{"compound": "MnW", "space_group": "Pm-3m", "method": "DFT (PBE)", "remark": "doubtful: it includes the strain energy of another functional's geometry", "ΔE_mix vs. Im3̄m W and Im3̄m Mn [meV atom⁻¹]": 60.14}